Calculated properties

VW (Pm-3m) was studied in DFT-PBE (remark: doubtful: it includes the strain energy of another functional's geometry), where its energy per atom referenced to the Cmmm atomic arrangement equals -8.837 meV/atom.